At the PBEsol+SOC level, the (100) surface of Co2Pt5Ni3 [C2/m] (4.1 Å film) shows a total magnetic moment per atom of 0.84 μ_B/atom.

According to HSE06, the intermetallic Nb3IrPt2 (101) surface [P4/mmm] (5.5 Å thick film) has a WF of 4.56 eV.

According to r2SCAN+D3(BJ)-ATM, a sheet of Sb2OSSe [C2/m] (2 layers) has an electron affinity of 3.57 eV.

According to r²SCAN, a neutral Ge interstitial in SnGe4O9 [C2] (28-atom cell) has a calculated largest gap near EF of 1.341 eV and a calculated occupied-unoccupied gap of 0.852 eV.

At the r2SCAN+rVV10 level, a neutral Mg interstitial in Mg2Cd2S3Se [Cm] (32-atom cell, from the pure elements) (remark: doubtful: it includes the strain energy of another functional's geometry) shows a formation enthalpy of 1.18 eV.

According to HSE06, a (110) film of ScIrGa2 (about 8 Å thick (on the ordered crystal's own axes)) has a WF of 3.54 eV.

According to HISS, neutral Ir on the Ta site in intermetallic TaWIr6 [P4/mmm] (32-site supercell) has an electronic density of states near the Fermi level (within about 0.4 eV) of 0.327 states/eV per atom.

At the r²SCAN level, the intermetallic AlSn4 (001) surface [Ccce] (6.6 Å thick film) shows a WF of 4.20 eV.

According to PET-MAD-S 1.6 (machine-learned potential), intermetallic Hf3ZrRe8 [P3m1] has a bulk modulus of 170 GPa.

According to BEEF-vdW, a (100)-oriented film of intermetallic CuAl8 (approximately 8 Å thick, {110} in cubic notation, with gallium replacing the outermost aluminum) has a WF of 4.18 eV.

At the HSE06 level, Sn incorporated on the vanadium sublattice in high-pressure delta-V2O5 (site fraction 1/12) (remark: doubtful: it includes the strain energy of another functional's geometry) shows an energy of substitution of 5.41 eV.

At the PBEsol level, the (100) surface of SbAlTe3 [P-1] (8.1 Å film) shows a calculated bandgap energy of 1.08 eV.

According to PBEsol, a neutral vacant Zr site in ZrTi2VN4 (zirconium titanium vanadium nitride) [F222] (32-site supercell) has an electronic density of states near the Fermi level (within about 0.4 eV) of 0.433 states/eV per atom, a total magnetic moment per cell of 0.000 μB and a largest atomic spin magnetic moment of 0.000 μB.

At the HSE06 level, Sn substituting for In (site 2 of 3) in In3GaAl2As6 [Cm] (1 in 9) (remark: doubtful: it includes the strain energy of another functional's geometry) shows an energy of substitution of 1.45 eV.

At the N12-SX level, a (0001)-oriented surface of Cs2CeCl6 (cesium cerium chloride) [P-3m1] (12.0 Å thick film) shows a VBM depth below vacuum of 7.79 eV.

At the r²SCAN level, CsRb2Cr3Se6 (cesium rubidium chromium selenide) [Cm] (remark: doubtful) shows a me* of 0.48 m_0.

According to HSE06, the intermetallic ZrAuZn2 (110) surface [Fm-3m] (6.7 Å thick film) has a calculated bandgap energy of 0.00 eV.

At the PET-MAD-S 1.6 (machine-learned potential) level, intermetallic CaYPt4Sn2 [P-6m2] shows a min. optical phonon freq. at Γ (imag. as negative) of 52.62 cm⁻¹.

In the lab, AlSb (zincblende, F-43m) shows an electron affinity of 3.65 eV. At the HSE06 level, the (101) surface of AlSb [P42/mnm] (11.3 Å film) shows an electron affinity of 3.92 eV.

At the MACE-MPA-0 (machine-learned potential) level, K2Pb2Ge2O7 [P-3] shows a G_VRH of 18.96 GPa, a VRH Young's modulus of 48.79 GPa, a single-crystal elastic constant C11 of 80.13 GPa, a single-crystal elastic constant C12 of 33.87 GPa, a single-crystal elastic constant C13 of 14.33 GPa and a single-crystal elastic constant C33 of 64.36 GPa.

At the optB88-vdW level, the intermetallic Au5Sn4 (001) surface [I4/m] (8.1 Å thick film) (remark: doubtful) shows an electronic density of states near the Fermi level (within about 0.2 eV) of 0.411 states/eV per atom.

At the LDA level, Ti3SiO [Cmcm] shows an electronic density of states near the Fermi level (within about 0.2 eV) of 0.459 states/eV per atom.

At the SevenNet-0 (machine-learned potential) level, Ag4Hg2Sn2Se3S5 [P1] shows a G_VRH of 8.94 GPa, a VRH Young's modulus of 25.12 GPa, a highest zone-center phonon frequency of the computed cell of 303.2 cm⁻¹, an excess enthalpy over a mechanical mixture of Pmn21 Ag2HgSnSe4 and Pmn21 Ag2HgSnS4 of 1.079 meV atom⁻¹, a Poisson's ratio from the Hill-averaged bulk and shear moduli of 0.405 and a longitudinal acoustic velocity (polycrystalline average) of 3.151 km s⁻¹.

According to PBEsol, a neutral vacant Y site in intermetallic Y3RuAl3Sn2 [P31m] (27-atom supercell, referenced to the pure elements) has a formation enthalpy of 3.55 eV.